| Formula | System | Method | Remark | E_ads for reactive adsorption from the gas phase (negative if exothermic) [eV] |
|---|---|---|---|---|
| SiMe3(NMe2) adsorbed on bare diamond(100), with symmetric dimers (2×1) | coverage 0.99 per nm², reacted: split into SiC4H12N (on C) and CH3 (on C), 1 Si-C bond opened | RPBE-D3//r2SCAN+rVV10 | the same calculation in r2SCAN+rVV10 missed its lab check; other products may be lower | -3.18 |
| EtOH adsorbed on β-Si3N4(0001) with 6.0 Cl and 6.0 NH per nm² | coverage 0.67 per nm², reacted: split into C2H5O (on Si) and HCl (with Cl from the surface, unbound), 1 O-H bond opened | ωB97M-V//r2SCAN+rVV10 | not checked against measurements; other products may be lower | -0.63 |
| EtSH adsorbed on bare anatase TiO2(001) | coverage 0.78 per nm², reacted: split into C2H5S (on Ti) and H (on O), 1 S-H bond opened | ωB97M-V//r2SCAN+rVV10 | not checked against measurements; the real surface's reconstruction is left out; the surface is metastable, as it has a lower form; other products may be lower | -1.71 |
| adsorbed WF6 on a hydroxylated α-Al2O3(0001) slab with 5.1 terminal OH and 5.1 bridging OH per square nanometre | coverage 0.73 per nm², reacted: WOF6 (with O from the surface, on Al) | ωB97M-V//r2SCAN+rVV10 | not checked against measurements; other products may be lower | -1.50 |
| BCl3 on GaN(10-10) capped by one F per surface Ga and one H per surface N | coverage 1.01 per nm², reacted: split into BFCl2 (with F from the surface, unbound) and Cl (on Ga), 1 B-Cl bond opened | ωB97M-V//r2SCAN+rVV10 | not checked against measurements; other products may be lower | -1.53 |
| HBr adsorbed on bare NiO(100) | coverage 0.73 per nm², reacted: split into Br (on Ni) and H (on O), 1 Br-H bond opened | HSE06-D3//r2SCAN+rVV10 | not checked against measurements; no Hubbard U | -1.54 |
| HfCp(NMe2)3 adsorbed on bare RuO2(110) | coverage 0.85 per nm², reacted: split into HfC6H18N3 (on O and Ru) and C5H5 (on Ru), 5 Hf-C bonds opened | rev-vdW-DF2 | the same calculation in r2SCAN+rVV10 missed its lab check; other products may be lower | -4.98 |
| θ-TaN(0001) with a full layer of NH in the next N sites and adsorbed SiH2I2 | coverage 1.12 per nm², reacted: split into SiH2I (on N) and I (unbound), 1 I-Si bond opened | rev-vdW-DF2 | not checked against measurements; an idealized termination; other products may be lower | -0.56 |
| NF3 on the hydroxylated (001) facet of monoclinic-phase HfO2 bearing 7.6 bridging OH nm⁻² | coverage 0.95 per nm², reacted: split into NO (with O from the surface, on O) and 3 × F (on Hf), 3 F-N bonds opened | r2SCAN+rVV10 | not checked against measurements; other products may be lower | -5.73 |
| O2 on Si-H-terminated α-cristobalite SiO2(101) (4.9 Si-H per nm²) | coverage 0.61 per nm², reacted: O2H (with H from the surface, on Si) | r2SCAN+rVV10 | not checked against measurements; other products may be lower | -2.35 |